Simulation summary

YbHgSn intermetallic [P6_3mc, hexagonal], (11-20) facet, d_slab = 9.6 Å by DFT-HSE06 (remark: doubtful: the cells may differ in a second way, such as a distortion that only some of them made, so their differences needn't come from the stated change) -> work function Φ 4.05 eV
InCrS3 (indium chromium sulfide), substitutional P on the S site (P_S) (next to 1 Cr and 2 In) in a sheet, 1 of 12 replaced by DFT-PBEsol (remark: doubtful) -> work function Φ 5.85 eV
MgZrPtPd intermetallic [F-43m, cubic], (110) facet, d_slab = 6.9 Å by DFT-r2SCAN -> work function Φ 4.06 eV
SrSnS2F [P4/nmm], (100) surface, 3.9 Å film by DFT-HSE06 -> work function Φ 5.09 eV
GeSbTe3, substitutional S on the Te site (S_Te) (next to 1 Ge and 2 Sb) in a sheet, dopant: S, 16.7% by HISS (remark: doubtful) -> work function Φ 5.57 eV
Hf4TiN5 (hafnium titanium nitride) [I4/m, tetragonal], (100) facet, d_slab = 7.0 Å by MS1 -> work function Φ 2.39 eV
ZrAu2 intermetallic, thin (100)-oriented layer, ≈7 Å thick, Au → Pd substitution at the outermost Au sites by DFT-r2SCAN -> work function Φ 3.94 eV
ThC (thorium carbide), thin (001)-oriented layer, ≈8 Å thick, Th → Y substitution at the outermost Th sites by DFT-r2SCAN -> work function Φ 2.61 eV
Y2Rh2Zn intermetallic [C2/c, monoclinic], (010) facet, d_slab = 8.0 Å by DFT-HSE06 -> work function Φ 3.32 eV
NbMo3S8 (niobium molybdenum sulfide) [Cm, monoclinic], freestanding sheet, number of layers: 2 by r2SCAN+D3(BJ) -> work function Φ 6.07 eV
La2Pd2Sn [P4/mbm], (100) surface, 7.8 Å film by DFT-r2SCAN -> work function Φ 2.61 eV
Mg4IrCu [P4/mmm], (101) surface, 9.1 Å film by r2SCAN+SOC -> work function Φ 3.18 eV
TiTaSi (titanium tantalum silicide) [P4/nmm, tetragonal], (100) facet, d_slab = 10.7 Å by DFT (LDA) -> work function Φ 3.83 eV
Ir3Rh2 [I4/mmm], (110) surface, 3.8 Å film by DFT-PBEsol -> work function Φ 5.61 eV
Ge2Si3C5 [Imm2, orthorhombic], freestanding sheet, 1-layer-thick film by MS-B86bl (remark: doubtful) -> work function Φ 4.50 eV
In8Sn3 [C2/m], (100) surface, 15.3 Å film by DFT-HSE06 (remark: doubtful: the cells may differ in a second way, such as a distortion that only some of them made, so their differences needn't come from the stated change) -> work function Φ 3.87 eV